Calculated properties

At the PBEsol level, TaVCB (P-6m2, no. 187) shows a bulk resistivity at room temperature of 16.5 μΩ cm.

At the PBEsol level, InGeSbTe3 (P3m1) (on the lattice of InGeGaTe3) shows a bulk resistivity at room temperature of 34.9 μΩ cm.

At the PBEsol level, the hafnium gallium silicide Hf4GaSi (I422, no. 97) shows a bulk resistivity at room temperature of 28.9 μΩ cm.

At the r2SCAN level, intermetallic Ru2Ni (P-3m1, no. 164) (+2.4% biaxial strain in the (0001) plane) shows a bulk resistivity at room temperature of 23.4 μΩ cm.